WTe2 in P-6m2, sheet, 3 layers / r2SCAN (remark: doubtful) / E_vac − E_CBM: 3.73 eV
Hf4ZrS4Se6 in Cm, no. 8, 2D sheet, 2 ML / r2SCAN+rVV10+SOC / calculated lowest direct bandgap: 0.912 eV
nickel niobium oxide NiNbO4 in C2/m, no. 12, (100) slab, t_film = 11.4 Å / r2SCAN+rVV10 / near-Fermi-level density of states (DOS, window half-width ≈ 0.2 eV): 0.165 states/eV per atom / spin polarization near EF: 74.23 % / maximum local spin moment: 1.359 μB
WMo2Cr intermetallic in P4mm, no. 99, (110) slab, t_film = 4.3 Å / r2SCAN / mean NN distance: 2.455 Å / extent of the slab's atomic coordinates along the surface normal: 2.054 Å / smallest interatomic separation: 2.414 Å
CuZnCdInS4 in I-4, no. 82 / PBEsol / mean atomic volume: 21.3 Å³/atom
Cs5KS6 in Amm2 / PET-OMAD-S (machine-learned potential) / K0: 16 GPa
scandium monogermanide (ScGe) in C2/c, no. 15, Al at the Ge position (Al_Ge), 1/14 substitution / PBEsol / near-Fermi-level density of states (DOS, window half-width ≈ 0.4 eV): 0.528 states/eV per atom
potassium gold phosphide K5AuP2 in R-3m, no. 166, (11-20) slab, t_film = 8.3 Å / PET-OMat-S (machine-learned potential) / surface formation energy: 0.31 J/m2
ZrTa5Mo6 intermetallic in C2/m, no. 12, neutral Mo vacancy (V_Mo) (14-fold site), 24-atom cell, chemical potentials of the pure elements / PBEsol (remark: doubtful: it relaxed to a cell whose proportions differ from the given one's by over 8%) / defect formation enthalpy ΔHf: 2.88 eV
barium strontium oxide BaSr5O6 in C2/m, no. 12 / PBEsol / Debye temperature derived from elastic moduli: 408.1 K
RhPt2Zn4 intermetallic in I4/mmm, no. 139 / r2SCAN / near-Fermi-level density of states (DOS, window half-width ≈ 0.4 eV): 0.276 states/eV per atom
rubidium vanadium arsenide Rb2VAs2 in Ibam, no. 72, Cr at the vanadium position (Cr_V), 1/6 substitution / optPBE-vdW / net magnetic moment of the simulation cell (spin only): 6.999 μB / maximum local spin moment: 2.388 μB